r2SCAN+U run on double perovskite Ba2MgMoO6(111) surface finished: surface energy per unit area = 1.2 J m⁻²
r2SCAN meta-GGA run on Hf2Te (space group #12) finished: K0 = 85 GPa